Computed values

Within DFT-r2SCAN, H deposited randomly on bcc Mo(100) to an areal density of 8.2 atoms nm⁻² and annealed (averaged over 2 configurations, surface cell area 159 Å²) (remark: not checked against measurements; the bare face reconstructs in this cell) is found to have a share of surface-reflected electrons that conserve k∥ of 0.65 and an electron interband reflection coefficient of 0.46. Within PBE0-D3(BJ)//ωB97X-D3(BJ), gaseous MnI(CO)4 (name: tetracarbonyliodomanganese) (remark: not checked against measurements; probably a little low, as the bonds to iodine come out too short) is found to have a vertical electron affinity of 2.24 eV and a VDE (anion) of 2.76 eV. Within RPBE//rev-vdW-DF2, the (100) facet of δ-Ni2Si (b < a < c setting), Ni-terminated, with adsorbed SiH3 (simulation cell of 1.05 nm² in the surface plane) (remark: not checked against measurements) is found to have an average formation energy per adsorbate at a coverage of 7.6 nm⁻², relative to gas-phase SiH4 and H2 of -0.12 eV. A surface Ru atom (bonded to 6 Al and 4 Ru, and to F of the adsorbate; level with the adsorbate-free surface's top heavy atom; one of 4 alike) beside reacted NF3 (split into N (on Al and Ru) and 3 × F (on Al and Ru)) on bare RuAl(110) (coverage 1.00 per nm²) was studied in PBEsol ΔSCF on r2SCAN+rVV10 geometries (remark: its lab check passed, but had no case like this; other products may be lower), where its Ru 3d5/2 BE shift from the substrate signal equals -0.17 eV. An O atom (bonded to 2 In and 1 Ga; 3.37 Å from the defect) at interstitial H (charge +1; as a hydroxyl; nearest metals In at 2.5 Å, Zn at 2.6 Å, In at 2.6 Å, Zn at 2.7 Å and Ga at 2.9 Å) in amorphous InGaZnO4 of low density (5.53 g/cm³) was studied in HSE06 on r2SCAN geometries (remark: such values missed their lab check; a learned potential made the glass; includes a lasting rearrangement of the glass; the sign means little, as η is near 1), where its ¹⁷O C_Q equals 5.25 MHz. Within r2SCAN+rVV10//rev-vdW-DF2, the reaction Ru(C6H6)(chd)* → Ru(cyclo[CH2CHCHCHCHCH])(C6H6)* + H* on Ru(0001) (chd: 1,3-cyclohexadiene) (remark: the same calculation in rev-vdW-DF2 missed its lab check) is found to have an Ea from the adsorbed reactant of 1.35 eV and a TS energy vs. gas-phase reactant of -0.80 eV. Within ωB97M-V//ωB97X-D3(BJ), the gas-phase dissociative electron attachment e⁻ + Si(OH)(OtBu) → Si(OtBu)⁻ + OH (remark: not checked against measurements) is found to have an Eth (thermochemical, 0 K) of 5.06 eV. A surface O atom (bonded to H and Si, and to Al of the adsorbate; donating an H bond to O; 0.5 Å below the adsorbate-free surface's top heavy atom) beside the adsorbed product of the step O-H* + AlCl3 → O-AlCl2* + HCl on OH-terminated amorphous SiO2 (4.1 OH nm⁻²) (adsorption density 0.69 nm⁻²) was studied in r2SCAN+rVV10 (remark: one small patch, and a learned potential made the glass; the surface is metastable, as it has a lower form; the product may have lower forms), where its bond length d(O-H) equals 1.01 Å, its bond length d(O-Si) equals 1.68 Å, its interatomic distance of the O-Al bond (substrate to adsorbate) equals 1.89 Å and its H···acceptor distance of the hydrogen bond donated to O equals 1.58 Å. Within PBEsol ΔSCF on r2SCAN+rVV10 geometries, a surface Ir atom (bonded to 9 Ir, and to N of the adsorbate; 0.1 Å above the adsorbate-free surface's top heavy atom) beside intact adsorbed NH3 on bare Ir(111) (coverage 0.98 per nm²) is found to have an Ir 4f7/2 core-electron binding energy (CEBE) from EF on a scale anchored to one measured line of 60.73 eV and an Ir 4f7/2 BE shift from the substrate signal of -0.08 eV. Within r2SCAN + Boltzmann transport with a constant relaxation time, the calcium indium nitride Ca2InN [Cmcm] (DFT-r2SCAN optimised structure, a0 < c0 < b0) (remark: this method missed its lab check on Hall coefficients for a constant mean free path; so anisotropic that a polycrystal's value can lie far from the mean; numerically unsure, as it hardly conducts in one direction) is found to have an ordinary Hall effect (OHE) coefficient in a weak a-axis magnetic field at 295 K (negative for electrons) of 5.92 ×10⁻¹⁰ m³/C, an ordinary RH (B ∥ b, B → 0, 295 K) of 4.45 ×10⁻¹⁰ m³/C, a RH (ordinary, B → 0, B ∥ c, T = 295 K, negative if electron-like) of 0.265 ×10⁻¹⁰ m³/C and a direction-averaged initial slope dρ_H/dB of the ordinary Hall resistivity at 295 K (negative if electron-like) of 3.54 ×10⁻¹⁰ m³/C. Within PBE0-D3(BJ)//ωB97X-D3(BJ), cleavage of the CHCl–H bond in gas-phase CH2Cl (remark: not checked against measurements; a ground state's spin is unsure) is found to have a dissociation energy at 0 K of 4.50 eV. Within HSE06-D3(BJ) on r2SCAN+rVV10 geometries, 2L PtSe2 (antiparallel, AbC CbA) (stacking notation starts at the bottom, capitals mark anions) (remark: not checked against measurements; sensitive to the layer spacing, which this method didn't relax) is found to have a total energy minus that of the AbC AcB-stacked structure of 212.28 meV per unit cell.